Relaxed structures from a DFT study of Fe on Ga's site in Ga7AlAs8 (F-43m)

They can include metastable forms and reference structures, such as a clean host or a free molecule. Learned potentials proposed many of the starting structures, and made any amorphous part.

A periodic cell (Al4As32FeGa27, charge -1, atomic moments summing to 3.6 μB), relaxed in r2SCAN with forces of up to 0.10 eV/Å left:
64
Lattice="0 11.3396 0 -11.3396 0 0 0 0 11.3396" pbc="T T T"
Ga -2.832 2.834 0.009
Al -0.006 5.663 0.003
Ga -8.513 8.507 0.013
Al -5.677 11.332 0.004
Fe -0.022 11.317 0.015
As -7.091 1.421 1.413
As -1.391 1.421 1.387
As -9.919 4.252 1.416
As -4.256 4.26 1.416
As -7.08 7.083 1.416
As -1.417 7.092 1.412
As -9.938 9.938 1.395
As -4.243 9.922 1.409
Ga -2.82 0.029 2.814
Ga -5.672 2.837 2.829
Ga -0.013 2.834 2.828
Ga -8.501 5.667 2.831
Ga -2.833 5.68 2.831
Ga -11.307 8.505 2.823
Ga -5.66 8.508 2.828
Ga -8.516 11.332 2.823
As -7.086 9.922 4.248
As -1.414 9.921 4.236
As -9.932 1.411 4.254
As -4.256 1.419 4.251
As -7.088 4.25 4.253
As -1.42 4.26 4.253
As -9.917 7.075 4.26
As -4.26 7.082 4.256
Ga -5.671 0.002 5.67
Ga -8.509 2.83 5.665
Ga -2.833 2.836 5.667
Ga -11.338 5.667 5.671
Al -5.675 5.665 5.67
Ga -8.504 8.507 5.669
Ga -2.831 8.507 5.656
Al -0.008 11.331 5.67
As -7.093 1.414 7.09
As -1.416 1.419 7.084
As -4.257 4.249 7.082
As -9.923 4.251 7.084
As -7.089 7.084 7.083
As -1.42 7.083 7.078
As -9.925 9.92 7.086
As -4.251 9.92 7.083
Ga -8.526 0.016 8.519
Ga -11.319 2.822 8.514
Ga -5.667 2.83 8.505
Ga -8.507 5.671 8.504
Ga -2.836 5.667 8.497
Ga -5.674 8.506 8.5
Ga -0.016 8.507 8.509
Ga -2.827 11.333 8.511
As -4.258 1.41 9.929
As -7.089 4.25 9.919
As -1.419 4.253 9.915
As -9.929 7.08 9.926
As -4.263 7.076 9.913
As -7.091 9.919 9.919
As -1.4 9.936 9.932
As -9.969 1.382 9.962
Ga -8.522 2.821 11.312
Ga -5.674 5.666 11.334
Ga -2.829 8.506 11.303

A periodic cell (Al4As32FeGa27, charge +1), relaxed in r2SCAN:
64
Lattice="0 11.3396 0 -11.3396 0 0 0 0 11.3396" pbc="T T T"
Ga -8.531 2.808 0.01
Al -0.008 5.665 0.004
Ga -2.823 8.518 0.01
Al -5.676 11.331 0.004
Fe -0.038 11.302 0.029
As -1.329 1.347 1.324
As -9.993 10.011 1.324
As -7.082 1.421 1.412
As -4.241 4.245 1.419
As -9.92 4.256 1.412
As -7.095 7.099 1.42
As -1.416 7.085 1.411
As -4.254 9.925 1.411
Ga -8.508 0.032 2.824
Ga -11.307 2.832 2.825
Ga -5.669 2.841 2.834
Ga -8.499 5.671 2.833
Ga -2.837 5.681 2.834
Ga -5.659 8.503 2.835
Ga -0.013 8.519 2.816
Ga -2.82 11.327 2.816
As -4.24 1.419 4.237
As -1.424 4.245 4.239
As -9.921 7.1 4.238
As -7.095 9.916 4.239
As -1.415 9.924 4.249
As -9.93 1.409 4.261
As -7.089 4.251 4.251
As -4.263 7.077 4.258
Ga -5.672 0.011 5.67
Ga -8.502 2.838 5.669
Ga -2.837 2.841 5.668
Ga -11.329 5.667 5.669
Al -5.676 5.663 5.671
Ga -8.498 8.502 5.668
Ga -2.837 8.502 5.653
Al -0.008 11.332 5.671
As -7.105 1.415 7.1
As -1.416 1.419 7.079
As -9.925 4.235 7.101
As -4.257 4.252 7.085
As -7.087 7.083 7.085
As -1.425 7.098 7.09
As -9.921 9.924 7.079
As -4.242 9.915 7.09
Ga -2.83 0.032 8.505
Ga -5.673 2.838 8.498
Ga -0.013 2.807 8.527
Ga -8.502 5.667 8.498
Ga -2.836 5.669 8.495
Ga -11.309 8.511 8.505
Ga -5.67 8.503 8.495
Ga -8.533 11.327 8.527
As -4.267 1.409 9.926
As -7.105 4.235 9.921
As -1.414 4.257 9.915
As -9.931 7.073 9.925
As -4.242 7.098 9.916
As -7.084 9.925 9.915
As -10.052 1.288 10.049
As -1.333 10.007 9.987
Ga -2.828 2.831 11.302
Ga -5.672 5.667 11.326
Ga -8.509 8.511 11.302

A periodic cell (Al4As32FeGa27, charge +1, atomic moments summing to 2.2 μB), relaxed in r2SCAN:
64
Lattice="0 11.3396 0 -11.3396 0 0 0 0 11.3396" pbc="T T T"
Al -0.014 5.662 0.009
Al -5.677 11.324 0.008
Fe -0.013 11.313 0.005
As -7.093 1.422 1.401
As -1.384 1.379 1.381
As -4.247 4.246 1.416
As -9.915 4.25 1.407
As -7.092 7.09 1.418
As -1.422 7.087 1.417
As -9.976 9.934 1.396
As -4.248 9.917 1.414
Ga -8.517 0.034 2.818
Ga -11.317 2.831 2.818
Ga -5.67 2.833 2.825
Ga -8.504 5.67 2.831
Ga -2.833 5.676 2.83
Ga -5.665 8.511 2.829
Ga 0 8.499 2.832
Ga -2.825 11.338 2.822
As -4.247 1.416 4.244
As -7.089 4.246 4.248
As -1.42 4.245 4.243
As -7.101 9.922 4.24
As -1.419 9.917 4.244
As -9.937 1.408 4.263
As -9.922 7.085 4.253
As -4.261 7.081 4.254
Ga -5.669 0.015 5.666
Ga -8.504 2.836 5.666
Ga -2.828 2.833 5.668
Ga -11.325 5.667 5.668
Al -5.674 5.666 5.67
Ga -8.507 8.512 5.669
Ga -2.834 8.509 5.659
Al -0.013 11.325 5.672
As -7.093 1.414 7.089
As -1.405 1.422 7.09
As -4.253 4.246 7.085
As -9.923 4.25 7.086
As -7.09 7.09 7.086
As -1.422 7.091 7.086
As -9.923 9.929 7.092
As -4.244 9.921 7.095
Ga -8.521 0.019 8.517
Ga -2.822 0.033 8.512
Ga -11.314 2.827 8.514
Ga -5.67 2.835 8.501
Ga -8.502 5.671 8.498
Ga -2.834 5.67 8.499
Ga -11.32 8.511 8.51
Ga -5.672 8.511 8.504
As -4.266 1.408 9.933
As -7.091 4.25 9.919
As -1.412 4.251 9.91
As -9.934 7.071 9.93
As -4.257 7.084 9.917
As -7.097 9.928 9.917
As -9.984 1.373 9.979
As -1.401 9.932 9.968
Ga -8.518 2.826 11.311
Ga -2.821 2.831 11.313
Ga -5.672 5.667 11.322
Ga -8.515 8.512 11.316
Ga -2.836 8.5 11.335

A periodic cell (Al4As32FeGa27, charge +1, atomic moments summing to 3.6 μB), relaxed in r2SCAN with forces of up to 0.12 eV/Å left:
64
Lattice="0 11.3396 0 -11.3396 0 0 0 0 11.3396" pbc="T T T"
Ga -8.504 2.836 0
Al -0.01 5.665 0.002
Ga -2.838 8.502 0.006
Al -5.675 11.33 0.002
Fe -0.017 11.323 0.015
As -7.086 1.417 1.412
As -1.415 1.397 1.385
As -9.924 4.254 1.412
As -4.254 4.253 1.417
As -7.086 7.087 1.418
As -1.419 7.081 1.414
As -9.943 9.925 1.384
As -4.258 9.921 1.414
Ga -8.501 0.019 2.831
Ga -11.321 2.839 2.832
Ga -5.668 2.843 2.835
Ga -8.497 5.672 2.835
Ga -2.837 5.681 2.836
Ga -5.659 8.503 2.837
Ga -0.001 8.502 2.833
Ga -2.837 11.338 2.834
As -4.257 1.417 4.249
As -1.427 4.249 4.244
As -9.923 7.083 4.249
As -7.091 9.913 4.244
As -1.416 9.923 4.247
As -9.936 1.404 4.253
As -7.091 4.249 4.25
As -4.26 7.079 4.259
Ga -5.67 0.012 5.671
Ga -8.503 2.836 5.663
Ga -2.837 2.841 5.668
Ga -11.328 5.67 5.671
Al -5.673 5.667 5.672
Ga -8.499 8.503 5.668
Ga -2.831 8.509 5.659
Al -0.009 11.331 5.673
As -7.097 1.415 7.086
As -1.418 1.42 7.078
As -9.924 4.243 7.087
As -4.256 4.252 7.082
As -7.088 7.084 7.083
As -1.423 7.091 7.084
As -9.919 9.922 7.078
As -4.249 9.916 7.085
Ga -2.835 0.034 8.505
Ga -5.67 2.841 8.497
Ga -0.003 2.836 8.508
Ga -8.499 5.67 8.498
Ga -2.835 5.673 8.497
Ga -11.306 8.505 8.505
Ga -5.667 8.505 8.498
Ga -8.505 11.337 8.508
As -4.271 1.415 9.925
As -7.092 4.247 9.915
As -1.424 4.256 9.914
As -9.925 7.069 9.924
As -4.255 7.084 9.915
As -7.084 9.916 9.914
As -1.407 9.933 9.93
As -9.978 1.362 9.964
Ga -2.84 2.844 11.326
Ga -5.671 5.669 11.335
Ga -8.496 8.5 11.326

A periodic cell (Al4As32FeGa27, charge -3, atomic moments summing to 2.2 μB), relaxed in r2SCAN with forces of up to 0.10 eV/Å left:
64
Lattice="0 11.3396 0 -11.3396 0 0 0 0 11.3396" pbc="T T T"
Ga -2.825 2.799 0.05
Al -0.013 5.66 0.009
Al -5.68 11.326 0.009
Ga -8.541 8.515 0.051
As -7.104 1.408 1.416
As -1.365 1.37 1.36
As -9.932 4.236 1.415
As -4.256 4.265 1.41
As -7.076 7.082 1.409
As -1.416 7.107 1.409
As -4.233 9.924 1.41
As -9.971 9.975 1.36
Ga -2.812 0.051 2.803
Ga -5.678 2.828 2.823
Ga -0.054 2.798 2.82
Ga -8.512 5.66 2.824
Ga -2.829 5.675 2.828
Ga -11.289 8.528 2.803
Ga -5.667 8.511 2.826
Ga -8.541 11.284 2.82
As -9.94 1.398 4.241
As -7.087 4.252 4.25
As -4.252 7.09 4.247
As -1.416 9.924 4.226
As -4.255 1.427 4.252
As -1.411 4.264 4.253
As -9.913 7.085 4.252
As -7.075 9.929 4.255
Ga -5.673 0.012 5.671
Ga -8.524 2.818 5.654
Ga -2.827 2.827 5.676
Ga -11.329 5.666 5.67
Al -5.672 5.668 5.669
Ga -8.512 8.514 5.675
Ga -2.828 8.509 5.662
Al -0.014 11.325 5.672
As -7.085 1.432 7.081
As -1.419 1.406 7.099
As -9.909 4.257 7.081
As -4.255 4.25 7.085
As -7.088 7.087 7.084
As -1.411 7.081 7.072
As -9.933 9.921 7.099
As -4.257 9.926 7.07
Ga -8.522 0.035 8.518
Ga -11.305 2.818 8.517
Ga -5.658 2.815 8.521
Ga -8.524 5.683 8.52
Ga -2.828 5.66 8.508
Ga -5.678 8.512 8.508
Ga -0.055 8.515 8.537
Ga -2.825 11.284 8.536
As -9.95 1.39 9.945
As -4.245 1.397 9.938
As -1.42 4.237 9.928
As -7.083 4.257 9.904
As -9.942 7.095 9.938
As -4.257 7.082 9.909
As -7.104 9.919 9.928
As -1.366 9.974 9.965
Fe -11.326 0.014 11.32
Ga -8.521 2.818 11.298
Ga -5.674 5.665 11.327
Ga -2.812 8.529 11.283

A periodic cell (Al4As32FeGa27, charge -2, atomic moments summing to 2.8 μB), relaxed in r2SCAN with forces of up to 0.13 eV/Å left:
64
Lattice="0 11.3396 0 -11.3396 0 0 0 0 11.3396" pbc="T T T"
Ga -2.822 2.808 0.036
Al -0.009 5.662 0.006
Ga -8.532 8.518 0.036
Al -5.678 11.33 0.006
Fe -0.006 11.333 0
As -7.099 1.413 1.416
As -1.361 1.373 1.355
As -9.927 4.24 1.416
As -4.257 4.26 1.416
As -7.079 7.083 1.416
As -1.415 7.105 1.411
As -4.235 9.925 1.411
As -9.967 9.979 1.355
Ga -2.807 0.055 2.801
Ga -5.675 2.832 2.825
Ga -0.043 2.808 2.815
Ga -8.508 5.665 2.825
Ga -2.827 5.681 2.826
Ga -11.284 8.533 2.8
Ga -5.658 8.513 2.826
Ga -8.532 11.297 2.815
As -9.933 1.407 4.249
As -1.414 9.926 4.228
As -4.256 1.423 4.254
As -7.09 4.25 4.252
As -1.418 4.26 4.256
As -9.917 7.084 4.254
As -4.256 7.083 4.252
As -7.08 9.922 4.255
Ga -5.67 0.006 5.668
Ga -8.514 2.826 5.662
Ga -2.829 2.832 5.673
Ga -11.334 5.67 5.668
Al -5.674 5.666 5.669
Ga -8.507 8.511 5.674
Ga -2.827 8.512 5.652
Al -0.009 11.331 5.671
As -7.09 1.415 7.087
As -1.42 1.411 7.094
As -9.925 4.25 7.086
As -4.256 4.251 7.086
As -7.089 7.083 7.086
As -1.42 7.083 7.075
As -9.929 9.92 7.094
As -4.257 9.919 7.075
Ga -8.535 0.034 8.527
Ga -11.305 2.806 8.527
Ga -5.666 2.826 8.51
Ga -8.514 5.674 8.51
Ga -2.829 5.664 8.505
Ga -5.676 8.511 8.505
Ga -0.043 8.519 8.527
Ga -2.821 11.297 8.527
As -4.255 1.405 9.929
As -7.09 4.249 9.922
As -1.42 4.24 9.924
As -9.935 7.084 9.929
As -4.257 7.082 9.914
As -7.099 9.92 9.923
As -9.98 1.36 9.973
As -1.361 9.979 9.963
Ga -8.535 2.805 11.299
Ga -5.671 5.669 11.331
Ga -2.807 8.533 11.281

A periodic cell (Al4As32FeGa27, atomic moments summing to 1.1 μB), relaxed in r2SCAN with forces of up to 0.16 eV/Å left:
64
Lattice="0 11.3396 0 -11.3396 0 0 0 0 11.3396" pbc="T T T"
Al -0.012 5.66 0.008
Ga -2.83 8.51 0.003
Al -5.68 11.327 0.008
As -1.354 1.294 1.351
As -7.096 1.419 1.407
As -9.921 4.244 1.407
As -4.24 4.238 1.414
As -7.102 7.1 1.413
As -1.423 7.08 1.42
As -4.26 9.917 1.42
As -10.046 9.986 1.351
Ga -8.54 0.012 2.803
Ga -11.328 2.8 2.803
Ga -5.673 2.834 2.827
Ga -8.506 5.667 2.827
Ga -2.837 5.67 2.834
Ga -5.67 8.502 2.834
Ga -0.006 8.508 2.828
Ga -2.832 11.334 2.828
As -4.249 1.42 4.244
As -1.417 4.238 4.237
As -7.086 4.254 4.245
As -9.92 7.091 4.245
As -7.102 9.923 4.236
As -9.933 1.407 4.261
As -4.261 7.079 4.257
As -1.424 9.916 4.255
Ga -5.668 0.01 5.664
Ga -8.501 2.838 5.659
Ga -2.832 2.834 5.669
Ga -11.329 5.672 5.664
Al -5.674 5.665 5.67
Ga -8.506 8.508 5.669
Ga -2.837 8.502 5.666
Al -0.013 11.327 5.675
As -7.084 1.425 7.08
As -1.412 1.419 7.09
As -9.915 4.256 7.08
As -4.25 4.255 7.082
As -7.085 7.09 7.082
As -1.419 7.098 7.098
As -9.921 9.928 7.091
As -4.242 9.921 7.098
Ga -8.512 0.025 8.507
Ga -2.808 0.011 8.533
Ga -11.315 2.828 8.507
Ga -5.662 2.838 8.498
Ga -8.501 5.678 8.498
Ga -2.831 5.666 8.503
Ga -11.329 8.532 8.533
Ga -5.673 8.508 8.503
As -4.265 1.405 9.929
As -1.412 4.243 9.918
As -7.084 4.255 9.911
As -9.934 7.074 9.929
As -4.248 7.092 9.917
As -7.097 9.928 9.918
As -9.986 1.354 9.978
As -1.354 9.986 10.039
Fe -11.334 0.006 11.329
Ga -8.513 2.827 11.309
Ga -2.807 2.798 11.325
Ga -5.668 5.672 11.327
Ga -8.542 8.532 11.325

A periodic cell (Al4As32FeGa27, atomic moments summing to 2.9 μB), relaxed in r2SCAN with forces of up to 0.16 eV/Å left:
64
Lattice="0 11.3396 0 -11.3396 0 0 0 0 11.3396" pbc="T T T"
Al -0.011 5.663 0
Ga -2.829 8.511 0.005
Al -5.677 11.328 0
Fe -0.009 11.332 0.029
As -7.089 1.418 1.407
As -1.419 1.377 1.37
As -9.922 4.25 1.407
As -4.255 4.254 1.417
As -7.086 7.085 1.417
As -1.419 7.08 1.42
As -9.963 9.922 1.369
As -4.259 9.921 1.42
Ga -8.517 0.004 2.811
Ga -2.839 0.014 2.828
Ga -11.336 2.823 2.812
Ga -5.672 2.838 2.831
Ga -8.502 5.668 2.831
Ga -2.839 5.675 2.837
Ga -11.326 8.502 2.828
Ga -5.664 8.502 2.837
As -9.939 1.4 4.247
As -7.09 4.25 4.249
As -1.422 4.247 4.244
As -7.093 9.918 4.244
As -1.416 9.924 4.239
As -4.26 1.42 4.254
As -9.92 7.08 4.254
As -4.258 7.082 4.261
Ga -5.671 0.011 5.67
Ga -8.507 2.833 5.657
Ga -2.837 2.839 5.671
Ga -11.329 5.668 5.67
Al -5.674 5.667 5.671
Ga -8.501 8.503 5.67
Ga -2.828 8.512 5.659
Al -0.012 11.328 5.673
As -7.093 1.417 7.081
As -1.417 1.422 7.083
As -9.923 4.247 7.081
As -4.255 4.256 7.084
As -7.084 7.085 7.085
As -1.419 7.095 7.087
As -9.918 9.923 7.083
As -4.245 9.921 7.087
Ga -8.513 0.017 8.513
Ga -2.823 0.019 8.522
Ga -11.323 2.827 8.513
Ga -5.671 2.838 8.497
Ga -8.502 5.669 8.496
Ga -2.831 5.673 8.5
Ga -11.32 8.517 8.522
Ga -5.666 8.508 8.5
As -4.269 1.417 9.926
As -7.089 4.25 9.914
As -1.421 4.251 9.914
As -9.922 7.071 9.926
As -4.248 7.091 9.917
As -7.088 9.919 9.913
As -9.979 1.36 9.954
As -1.384 9.955 9.959
Ga -8.513 2.827 11.321
Ga -2.837 2.839 11.337
Ga -5.669 5.671 11.335
Ga -8.501 8.503 11.337

A periodic cell (Al4As32FeGa27, atomic moments summing to 4.3 μB), relaxed in r2SCAN:
64
Lattice="0 11.3396 0 -11.3396 0 0 0 0 11.3396" pbc="T T T"
Al -0.007 5.663 0.003
Al -5.676 11.333 0.003
Fe -0.015 11.325 0.008
As -7.085 1.418 1.417
As -1.406 1.411 1.401
As -9.922 4.255 1.417
As -4.252 4.255 1.416
As -7.085 7.088 1.416
As -1.416 7.088 1.413
As -9.928 9.934 1.401
As -4.252 9.924 1.413
Ga -8.506 0.007 2.833
Ga -2.837 0.007 2.834
Ga -11.333 2.834 2.833
Ga -5.671 2.84 2.832
Ga -8.5 5.669 2.832
Ga -2.836 5.679 2.832
Ga -11.333 8.502 2.833
Ga -5.661 8.504 2.832
As -1.42 4.254 4.248
As -7.085 9.92 4.248
As -1.417 9.923 4.247
As -9.929 1.41 4.259
As -4.259 1.421 4.254
As -7.088 4.252 4.252
As -9.919 7.081 4.254
As -4.26 7.08 4.256
Ga -5.673 0.003 5.671
Ga -8.505 2.834 5.664
Ga -2.836 2.839 5.666
Ga -11.337 5.667 5.671
Al -5.675 5.665 5.67
Ga -8.501 8.504 5.667
Ga -2.836 8.504 5.656
Al -0.007 11.332 5.67
As -7.092 1.419 7.089
As -1.419 1.418 7.079
As -9.921 4.248 7.089
As -4.256 4.252 7.082
As -7.088 7.084 7.082
As -1.422 7.089 7.082
As -9.922 9.921 7.08
As -4.251 9.918 7.082
Ga -2.838 0.008 8.5
Ga -5.668 2.835 8.501
Ga -0.002 2.831 8.504
Ga -8.505 5.672 8.501
Ga -2.837 5.668 8.496
Ga -11.332 8.503 8.501
Ga -5.672 8.502 8.496
Ga -8.509 11.338 8.504
As -4.264 1.41 9.926
As -7.093 4.247 9.917
As -1.419 4.256 9.917
As -9.93 7.076 9.925
As -4.257 7.083 9.915
As -7.084 9.92 9.917
As -1.408 9.933 9.922
As -9.961 1.379 9.957
Ga -8.508 2.831 11.338
Ga -2.837 2.835 11.328
Ga -5.673 5.667 11.331
Ga -8.505 8.502 11.327
Ga -2.837 8.503 11.33

A periodic cell (Al4As32FeGa27, charge -1, atomic moments summing to 3.5 μB), relaxed in r2SCAN:
64
Lattice="0 11.3396 0 -11.3396 0 0 0 0 11.3396" pbc="T T T"
Ga -0.008 0.013 0.008
Ga -8.51 2.864 0.01
Al -11.321 5.645 0.023
Ga -5.664 5.669 -0.001
As -7.082 1.418 1.407
As -1.399 1.441 1.43
As -4.244 4.253 1.415
As -7.081 7.09 1.413
As -1.414 7.085 1.414
As -9.917 9.928 1.416
As -4.26 9.914 1.405
As -9.946 4.215 1.453
Ga -8.5 0.013 2.849
Ga -2.829 0.008 2.794
Ga -5.668 2.837 2.831
Fe -0.008 2.818 2.848
Ga -8.51 5.658 2.804
Ga -11.337 8.507 2.832
Ga -5.665 8.503 2.83
Ga -2.829 5.672 2.855
As -9.922 1.436 4.231
As -4.24 1.422 4.247
As -1.397 4.238 4.224
As -9.916 7.083 4.248
As -1.414 9.935 4.244
As -7.083 4.26 4.25
As -4.263 7.091 4.261
As -7.076 9.921 4.251
Al -11.315 0.015 5.653
Ga -5.658 0.007 5.662
Ga -8.5 2.817 5.654
Ga -2.828 2.875 5.659
Al -5.677 5.671 5.674
Ga -0.009 5.66 5.655
Ga -8.502 8.507 5.664
Ga -2.827 8.511 5.658
As -7.076 1.417 7.088
As -1.414 1.424 7.072
As -9.916 4.252 7.079
As -4.26 4.263 7.092
As -7.088 7.093 7.09
As -1.413 7.091 7.083
As -9.92 9.923 7.084
As -4.245 9.926 7.081
Ga -8.503 0.004 8.5
Ga -2.827 0.01 8.496
Ga -11.338 2.837 8.499
Ga -5.665 2.838 8.504
Ga -8.506 5.672 8.505
Ga -2.826 5.67 8.503
Ga -11.33 8.504 8.505
Ga -5.663 8.509 8.499
As -9.917 1.422 9.923
As -4.262 1.407 9.917
As -7.081 4.255 9.918
As -1.414 4.253 9.925
As -9.931 7.077 9.931
As -4.25 7.086 9.919
As -7.089 9.919 9.915
As -1.414 9.925 9.918
Ga -2.83 2.812 11.337
Ga -8.506 8.503 11.335
Ga -2.828 8.504 11.336
Al -5.676 11.333 11.336

A periodic cell (Al4As32FeGa27, charge +1), relaxed in r2SCAN:
64
Lattice="0 11.3396 0 -11.3396 0 0 0 0 11.3396" pbc="T T T"
Ga -11.309 0.011 0
Ga -8.528 2.831 0.023
Al -0.019 5.641 0.028
As -7.078 1.425 1.409
As -4.255 4.254 1.414
As -7.103 7.073 1.415
As -1.413 7.097 1.411
As -9.917 9.918 1.415
As -4.237 9.935 1.411
As -1.328 1.504 1.484
As -10.048 4.133 1.535
Ga -8.503 0.017 2.804
Ga -2.815 0.015 2.838
Ga -5.665 2.836 2.833
Ga -8.529 5.645 2.839
Ga -2.822 5.672 2.806
Ga -11.338 8.509 2.833
Ga -5.665 8.502 2.82
Fe -0.027 2.799 2.866
As -4.247 1.422 4.246
As -9.995 1.5 4.168
As -1.326 4.182 4.16
As -7.079 4.258 4.244
As -9.916 7.094 4.247
As -1.411 9.924 4.247
As -4.242 7.078 4.258
As -7.091 9.933 4.253
Ga -5.66 0.003 5.666
Al -0.01 0.011 5.657
Ga -2.814 2.831 5.652
Ga -8.504 2.863 5.652
Ga -11.308 5.668 5.657
Al -5.668 5.671 5.67
Ga -8.494 8.508 5.672
Ga -2.831 8.512 5.663
As -7.091 1.415 7.075
As -1.411 1.422 7.084
As -9.917 4.253 7.09
As -4.237 4.258 7.071
As -7.081 7.088 7.087
As -1.416 7.082 7.073
As -9.917 9.932 7.074
As -4.25 9.923 7.085
Ga -2.831 0.006 8.495
Ga -11.338 2.835 8.5
Ga -5.664 2.849 8.504
Ga -8.498 5.682 8.508
Ga -2.832 5.676 8.498
Ga -11.319 8.501 8.507
Ga -5.666 8.509 8.5
Ga -8.496 11.336 8.499
As -9.916 1.421 9.914
As -4.244 1.409 9.929
As -7.101 4.254 9.934
As -1.413 4.255 9.912
As -9.929 7.062 9.945
As -4.253 7.088 9.918
As -7.082 9.921 9.919
As -1.417 9.933 9.924
Ga -2.824 2.861 11.336
Ga -5.673 5.677 11.332
Ga -8.499 8.499 11.326
Ga -2.833 8.51 11.331
Al -5.668 11.337 11.336

A periodic cell (Al4As32FeGa27, charge +1, atomic moments summing to 2.2 μB), relaxed in r2SCAN:
64
Lattice="0 11.3396 0 -11.3396 0 0 0 0 11.3396" pbc="T T T"
Ga -11.308 0.019 0.007
Ga -8.51 2.861 0.009
Al -11.315 5.644 0.023
Ga -2.823 8.507 0.001
Al -5.673 11.337 0.003
As -7.086 1.427 1.41
As -4.257 4.253 1.415
As -7.086 7.087 1.416
As -1.403 7.082 1.412
As -9.92 9.915 1.418
As -4.248 9.923 1.412
As -1.405 1.44 1.464
As -9.958 4.196 1.471
Ga -8.509 0.021 2.814
Ga -2.834 0.002 2.83
Ga -5.666 2.832 2.835
Fe -0.015 2.823 2.841
Ga -8.51 5.658 2.806
Ga -2.822 5.67 2.816
Ga -5.662 8.505 2.817
Ga -0.005 8.508 2.837
As -9.96 1.445 4.225
As -1.401 4.203 4.227
As -7.086 4.257 4.24
As -9.915 7.085 4.236
As -7.089 9.928 4.248
As -1.417 9.928 4.248
As -4.251 1.416 4.253
As -4.252 7.078 4.256
Ga -8.509 2.854 5.648
Ga -11.306 5.661 5.65
Ga -5.665 0.005 5.664
Al -0.003 0.006 5.662
Ga -2.832 2.838 5.667
Al -5.673 5.666 5.67
Ga -8.504 8.511 5.662
Ga -2.825 8.505 5.655
As -7.09 1.421 7.079
As -1.416 1.419 7.08
As -9.919 4.25 7.093
As -4.248 4.255 7.083
As -7.089 7.092 7.083
As -1.414 7.078 7.075
As -9.921 9.928 7.08
As -4.243 9.924 7.083
Ga -8.504 0.007 8.497
Ga -2.825 0.013 8.502
Ga -0.005 2.832 8.499
Ga -5.662 2.852 8.503
Ga -8.499 5.682 8.508
Ga -2.823 5.667 8.5
Ga -11.316 8.505 8.503
Ga -5.663 8.512 8.496
As -9.916 1.431 9.922
As -4.253 1.411 9.93
As -7.086 4.251 9.919
As -1.403 4.255 9.924
As -9.931 7.077 9.932
As -4.245 7.088 9.919
As -7.089 9.924 9.915
As -1.414 9.932 9.929
Ga -2.823 2.853 11.337
Ga -5.67 5.678 11.33
Ga -8.499 8.501 11.327

A periodic cell (Al4As32FeGa27, charge +1, atomic moments summing to 3.6 μB), relaxed in r2SCAN with forces of up to 0.11 eV/Å left:
64
Lattice="0 11.3396 0 -11.3396 0 0 0 0 11.3396" pbc="T T T"
Ga -8.499 2.838 0.003
Al -11.337 5.659 0.015
As -7.08 1.417 1.409
As -1.406 1.436 1.427
As -4.26 4.26 1.411
As -7.09 7.087 1.408
As -1.417 7.092 1.409
As -9.917 9.915 1.414
As -4.25 9.922 1.411
As -9.968 4.203 1.458
Ga -8.488 0.002 2.826
Ga -5.666 2.837 2.831
Ga -8.498 5.672 2.831
Ga -2.835 5.687 2.825
Ga -5.662 8.505 2.83
Ga -0.002 8.509 2.831
Ga -2.833 11.338 2.838
Fe -0.006 2.818 2.85
As -9.941 1.42 4.224
As -4.256 1.419 4.247
As -1.412 4.232 4.217
As -7.082 4.255 4.247
As -9.921 7.091 4.244
As -1.412 9.922 4.249
As -4.256 7.086 4.257
As -7.082 9.923 4.252
Ga -5.658 0.002 5.67
Ga -8.495 2.849 5.661
Ga -2.835 2.837 5.671
Ga -11.318 5.677 5.665
Al -5.668 5.674 5.674
Ga -8.493 8.51 5.672
Ga -2.83 8.512 5.663
Al -11.333 11.337 5.67
As -7.087 1.411 7.079
As -1.411 1.42 7.08
As -9.924 4.248 7.082
As -4.253 4.256 7.084
As -7.086 7.088 7.085
As -1.423 7.088 7.08
As -9.918 9.92 7.085
As -4.248 9.923 7.087
Ga -2.826 0.013 8.499
Ga -5.662 2.845 8.506
Ga -0.002 2.836 8.501
Ga -8.499 5.681 8.504
Ga -2.83 5.675 8.501
Ga -11.316 8.505 8.508
Ga -5.663 8.51 8.5
Ga -8.495 11.338 8.502
As -9.919 1.422 9.911
As -4.252 1.409 9.923
As -7.092 4.254 9.919
As -1.413 4.259 9.914
As -9.929 7.072 9.93
As -4.252 7.089 9.915
As -7.083 9.922 9.915
As -1.421 9.926 9.918
Ga -11.308 0.005 11.338
Ga -2.832 2.862 11.332
Ga -5.669 5.68 11.33
Ga -8.496 8.504 11.325
Ga -2.83 8.511 11.335
Al -5.666 11.336 11.338

A periodic cell (Al4As32FeGa27, charge -3, atomic moments summing to 2.2 μB), relaxed in r2SCAN:
64
Lattice="0 11.3396 0 -11.3396 0 0 0 0 11.3396" pbc="T T T"
Al -5.681 -0.001 0.006
Ga -0.052 0.02 0.022
Ga -2.818 2.773 0.024
Ga -8.514 2.873 0.017
Al -11.313 5.648 0.02
Ga -5.655 5.654 0.013
Ga -8.519 8.513 0.011
Ga -2.821 8.498 0.002
As -7.097 1.41 1.418
As -9.943 4.233 1.436
As -4.223 4.245 1.422
As -7.078 7.092 1.402
As -1.415 7.074 1.423
As -9.926 9.947 1.417
As -4.254 9.917 1.405
As -1.354 1.475 1.461
Ga -2.803 0.03 2.771
Fe -11.315 2.846 2.821
Ga -5.671 2.831 2.834
Ga -8.513 5.651 2.794
Ga -5.668 8.501 2.825
Ga 0 8.507 2.837
Ga -8.54 0.021 2.891
Ga -2.818 5.643 2.894
As -9.982 1.446 4.221
As -4.218 1.43 4.238
As -1.353 4.208 4.192
As -9.92 7.075 4.245
As -7.07 9.924 4.242
As -1.414 9.946 4.245
As -7.095 4.249 4.256
As -4.265 7.093 4.256
Ga -8.539 2.777 5.645
Ga -2.802 2.895 5.636
Ga -0.051 5.646 5.648
Al -11.304 0.011 5.656
Ga -5.659 0.017 5.652
Al -5.681 5.662 5.668
Ga -8.508 8.501 5.653
Ga -2.829 8.509 5.659
As -7.07 1.428 7.084
As -1.413 1.422 7.062
As -9.924 4.25 7.06
As -4.253 4.263 7.089
As -7.088 7.09 7.083
As -1.409 7.101 7.087
As -9.913 9.918 7.09
As -4.242 9.937 7.071
Ga -8.507 0.016 8.507
Ga -2.829 0.009 8.499
Ga -5.668 2.844 8.507
Ga 0.001 2.831 8.5
Ga -8.521 5.658 8.495
Ga -2.821 5.665 8.51
Ga -11.328 8.499 8.508
Ga -5.662 8.507 8.501
As -9.92 1.423 9.933
As -4.266 1.411 9.914
As -1.415 4.244 9.933
As -7.08 4.266 9.915
As -9.919 7.082 9.927
As -4.243 7.087 9.921
As -7.088 9.925 9.917
As -1.408 9.921 9.905
